1. ordered Cd0.75Zn0.25Te in I-42m, self-trapped hole (STH): r2SCAN+rVV10 (remark: no self-trapped carrier was found) stabilisation energy of the self-trapped state 0.00 eV
2. CdGa4P4S in R3m, Co substituting for Ga (CoGa), site 3a at 0 0 0.2: HSE06 hybrid DFT double acceptor level (1-/2-) above Ev 2.16 eV, double acceptor level (1-/2-) below Ec 0.20 eV